formula & system & functional & remark & result \\
\hline
vapor-phase abstraction reaction of SiBr4 with hydrogen atoms producing SiBr3 and HBr & - & transition-state theory with Eckart tunneling on PBE0-D3(BJ)//ωB97X-D3(BJ) & - & log10 of the rate constant in cm³ molecule⁻¹ s⁻¹ (100 °C, high-pressure limit) -14.1; log10 of the rate constant in cm³ molecule⁻¹ s⁻¹ (200 °C, high-pressure limit) -13.2; log10 of the rate constant in cm³ molecule⁻¹ s⁻¹ (300 °C, high-pressure limit) -12.6; log10 of the rate constant in cm³ molecule⁻¹ s⁻¹ (400 °C, high-pressure limit) -12.1 \\
the gas-phase abstraction Ru(chd)(CO)3 + CH3 → Ru(cyclo[CH2CHCHCHCHCH])(CO)3 + CH4 & chd: 1,3-cyclohexadiene & transition-state theory with Eckart tunneling on ωB97M-V//ωB97X-D3(BJ) & not checked against measurements & log10 of the rate constant in cm³ molecule⁻¹ s⁻¹ (100 °C, high-pressure limit) -17.2; log10 of the rate constant in cm³ molecule⁻¹ s⁻¹ (200 °C, high-pressure limit) -16.4; log10 of the rate constant in cm³ molecule⁻¹ s⁻¹ (300 °C, high-pressure limit) -15.8; log10 of the rate constant in cm³ molecule⁻¹ s⁻¹ (400 °C, high-pressure limit) -15.4 \\
gas-phase reaction CoCp(CO)2 + C6H5OH → Co(OC6H5)(CO)2 + CpH & second reactant: a molecular model of a phenolic hydroxyl; surface modeled: an oxidised carbon mask, or a resist & transition-state theory with Eckart tunneling on r2SCAN-D4//ωB97X-D3(BJ) & not checked against measurements; needs a change of spin, so may be far slower & log10 of the rate constant in cm³ molecule⁻¹ s⁻¹ (100 °C, triplet path, high-pressure limit) -31.0; log10 of the rate constant in cm³ molecule⁻¹ s⁻¹ (200 °C, triplet path, high-pressure limit) -27.5; log10 of the rate constant in cm³ molecule⁻¹ s⁻¹ (300 °C, triplet path, high-pressure limit) -25.3; log10 of the rate constant in cm³ molecule⁻¹ s⁻¹ (400 °C, triplet path, high-pressure limit) -23.7 \\
formation of RhH(CH2CHCH2)I(CO)2 from Rh(CH2CHCH2)(CO)2 and HI by gas-phase oxidative addition & - & transition-state theory with Eckart tunneling on PBE0-D3(BJ)//ωB97X-D3(BJ) & the same calculation in ωB97M-V missed its lab check on rates; part of the path wasn't followed, so the barrier may be higher; overstated, as the saddle lies below the reactants; may be far slower at low pressure & log10 of the rate constant in cm³ molecule⁻¹ s⁻¹ (100 °C, high-pressure limit) -12.7; log10 of the rate constant in cm³ molecule⁻¹ s⁻¹ (200 °C, high-pressure limit) -12.9; log10 of the rate constant in cm³ molecule⁻¹ s⁻¹ (300 °C, high-pressure limit) -13.0; log10 of the rate constant in cm³ molecule⁻¹ s⁻¹ (400 °C, high-pressure limit) -13.1 \\
gas-phase oxygen transfer Ru(tmm)(CO)2 + N2O → RuO(tmm)(CO)2 + N2 & tmm: trimethylenemethane & transition-state theory with Eckart tunneling on PBE0-D3(BJ)//ωB97X-D3(BJ) & the same calculation in ωB97M-V missed its lab check on rates; needs a change of spin, so may be far slower & log10 of the rate constant in cm³ molecule⁻¹ s⁻¹ (100 °C, singlet path, high-pressure limit) -31.9; log10 of the rate constant in cm³ molecule⁻¹ s⁻¹ (200 °C, singlet path, high-pressure limit) -27.9; log10 of the rate constant in cm³ molecule⁻¹ s⁻¹ (300 °C, singlet path, high-pressure limit) -25.2; log10 of the rate constant in cm³ molecule⁻¹ s⁻¹ (400 °C, singlet path, high-pressure limit) -23.3 \\
gas-phase abstraction from SnCl2 by SiH3 to form SnCl and SiH3Cl & - & transition-state theory with Eckart tunneling on CCSD(T)//ωB97X-D3(BJ) & this method's rates of abstraction were about tenfold off measurements; overstated, as the saddle lies below the reactants; its basis overbinds saddles with such heavy atoms, so the barrier is probably too low & log10 of the rate constant in cm³ molecule⁻¹ s⁻¹ (100 °C, high-pressure limit) -10.1; log10 of the rate constant in cm³ molecule⁻¹ s⁻¹ (200 °C, high-pressure limit) -10.8; log10 of the rate constant in cm³ molecule⁻¹ s⁻¹ (300 °C, high-pressure limit) -11.2; log10 of the rate constant in cm³ molecule⁻¹ s⁻¹ (400 °C, high-pressure limit) -11.5 \\
gas-phase ligand exchange between GeH4 and SiH3N(CH3)2 to form GeH3N(CH3)2 and SiH4 & - & transition-state theory with Eckart tunneling on CCSD(T)//ωB97X-D3(BJ) & not checked against measurements; its basis overbinds saddles with such heavy atoms, so the barrier is probably too low & log10 of the rate constant in cm³ molecule⁻¹ s⁻¹ (100 °C, high-pressure limit) -34.1; log10 of the rate constant in cm³ molecule⁻¹ s⁻¹ (200 °C, high-pressure limit) -29.8; log10 of the rate constant in cm³ molecule⁻¹ s⁻¹ (300 °C, high-pressure limit) -27.0; log10 of the rate constant in cm³ molecule⁻¹ s⁻¹ (400 °C, high-pressure limit) -25.0 \\
formation of Mo(C2H5)I(CO)5 from Mo(CO)5 and CH3CH2I by gas-phase oxidative addition & - & transition-state theory with Eckart tunneling on PW6B95-D3(BJ)//ωB97X-D3(BJ) & the same calculation in ωB97M-V missed its lab check on rates; may be far slower at low pressure; backside and radical paths weren't searched & log10 of the rate constant in cm³ molecule⁻¹ s⁻¹ (100 °C, high-pressure limit) -22.5; log10 of the rate constant in cm³ molecule⁻¹ s⁻¹ (200 °C, high-pressure limit) -20.9; log10 of the rate constant in cm³ molecule⁻¹ s⁻¹ (300 °C, high-pressure limit) -19.8; log10 of the rate constant in cm³ molecule⁻¹ s⁻¹ (400 °C, high-pressure limit) -19.0 \\
gas-phase formation of Zn(SiH3)(CH3) and CH4 from Zn(CH3)2 and SiH4 by silylation & - & transition-state theory with Eckart tunneling on PBE0-D3(BJ)//ωB97X-D3(BJ) & not checked against measurements & log10 of the rate constant in cm³ molecule⁻¹ s⁻¹ (100 °C, high-pressure limit) -33.6; log10 of the rate constant in cm³ molecule⁻¹ s⁻¹ (200 °C, high-pressure limit) -29.1; log10 of the rate constant in cm³ molecule⁻¹ s⁻¹ (300 °C, high-pressure limit) -26.1; log10 of the rate constant in cm³ molecule⁻¹ s⁻¹ (400 °C, high-pressure limit) -23.9 \\
gas-phase reaction NbBr5 + N2H4 → Nb(NH2NH)Br4 + HBr & - & transition-state theory with Eckart tunneling on r2SCAN-D4//ωB97X-D3(BJ) & the same calculation in ωB97M-V missed its lab check on rates; overstated, as the saddle lies below the reactants & log10 of the rate constant in cm³ molecule⁻¹ s⁻¹ (100 °C, high-pressure limit) -10.8; log10 of the rate constant in cm³ molecule⁻¹ s⁻¹ (200 °C, high-pressure limit) -11.8; log10 of the rate constant in cm³ molecule⁻¹ s⁻¹ (300 °C, high-pressure limit) -12.5; log10 of the rate constant in cm³ molecule⁻¹ s⁻¹ (400 °C, high-pressure limit) -12.9 \\
the gas-phase reaction Si(CH3)3(OCH3) + SiH(OSiH3)3 → SiH(CH3)3 + Si(OCH3)(OSiH3)3 & second reactant: a molecular model of a hydride; surface modeled: silica & transition-state theory with Eckart tunneling on PBE0-D3(BJ)//ωB97X-D3(BJ) & not checked against measurements & log10 of the rate constant in cm³ molecule⁻¹ s⁻¹ (100 °C, high-pressure limit) -30.9; log10 of the rate constant in cm³ molecule⁻¹ s⁻¹ (200 °C, high-pressure limit) -27.9; log10 of the rate constant in cm³ molecule⁻¹ s⁻¹ (300 °C, high-pressure limit) -25.9; log10 of the rate constant in cm³ molecule⁻¹ s⁻¹ (400 °C, high-pressure limit) -24.5 \\
the gas-phase ligand exchange Cu(acac)2 + SiH2Cl2 → CuH(acac) + SiHCl2OC(CH3)(CHC(CH3)(O)) & acac: acetylacetonate & transition-state theory with Eckart tunneling on PBE0-D3(BJ)//ωB97X-D3(BJ) & not checked against measurements & log10 of the rate constant in cm³ molecule⁻¹ s⁻¹ (100 °C, high-pressure limit) -22.2; log10 of the rate constant in cm³ molecule⁻¹ s⁻¹ (200 °C, high-pressure limit) -20.8; log10 of the rate constant in cm³ molecule⁻¹ s⁻¹ (300 °C, high-pressure limit) -19.9; log10 of the rate constant in cm³ molecule⁻¹ s⁻¹ (400 °C, high-pressure limit) -19.3 \\
formation of MoH(NH2)I4 from MoI4 and NH3 by gas-phase oxidative addition & - & transition-state theory with Eckart tunneling on ωB97M-V//ωB97X-D3(BJ) & this method missed its lab check on rates; needs a change of spin, so may be far slower; may be far slower at low pressure & log10 of the rate constant in cm³ molecule⁻¹ s⁻¹ (100 °C, singlet path, high-pressure limit) -37.4; log10 of the rate constant in cm³ molecule⁻¹ s⁻¹ (200 °C, singlet path, high-pressure limit) -32.4; log10 of the rate constant in cm³ molecule⁻¹ s⁻¹ (300 °C, singlet path, high-pressure limit) -29.0; log10 of the rate constant in cm³ molecule⁻¹ s⁻¹ (400 °C, singlet path, high-pressure limit) -26.6 \\
gas-phase reaction Si(CH3)3(N(CH3)2) + SiH(OSiH3)3 → SiH(CH3)3 + Si(OSiH3)3(N(CH3)2) & second reactant: a molecular model of a hydride; surface modeled: silica & transition-state theory with Eckart tunneling on r2SCAN-D4//ωB97X-D3(BJ) & not checked against measurements & log10 of the rate constant in cm³ molecule⁻¹ s⁻¹ (100 °C, high-pressure limit) -31.4; log10 of the rate constant in cm³ molecule⁻¹ s⁻¹ (200 °C, high-pressure limit) -28.4; log10 of the rate constant in cm³ molecule⁻¹ s⁻¹ (300 °C, high-pressure limit) -26.5; log10 of the rate constant in cm³ molecule⁻¹ s⁻¹ (400 °C, high-pressure limit) -25.1 \\
formation of MoH(C6H6)(NH2)(CO)2 from Mo(C6H6)(CO)2 and NH3 by gas-phase oxidative addition & - & transition-state theory with Eckart tunneling on PW6B95-D3(BJ)//ωB97X-D3(BJ) & the same calculation in ωB97M-V missed its lab check on rates; may be far slower at low pressure; the pair may be trapped as a complex & log10 of the rate constant in cm³ molecule⁻¹ s⁻¹ (100 °C, high-pressure limit) -19.7; log10 of the rate constant in cm³ molecule⁻¹ s⁻¹ (200 °C, high-pressure limit) -18.4; log10 of the rate constant in cm³ molecule⁻¹ s⁻¹ (300 °C, high-pressure limit) -17.4; log10 of the rate constant in cm³ molecule⁻¹ s⁻¹ (400 °C, high-pressure limit) -16.7 \\
formation of IrH2Cl3 from IrCl3 and H2 by gas-phase oxidative addition & - & transition-state theory with Eckart tunneling on PW6B95-D3(BJ)//ωB97X-D3(BJ) & the same calculation in ωB97M-V missed its lab check on rates; a lower saddle may exist; needs a change of spin, so may be far slower; overstated, as the saddle lies below the reactants; may be far slower at low pressure; strong spin-orbit coupling is left out & log10 of the rate constant in cm³ molecule⁻¹ s⁻¹ (100 °C, triplet path, high-pressure limit) -10.6; log10 of the rate constant in cm³ molecule⁻¹ s⁻¹ (200 °C, triplet path, high-pressure limit) -10.7; log10 of the rate constant in cm³ molecule⁻¹ s⁻¹ (300 °C, triplet path, high-pressure limit) -10.8; log10 of the rate constant in cm³ molecule⁻¹ s⁻¹ (400 °C, triplet path, high-pressure limit) -10.8 \\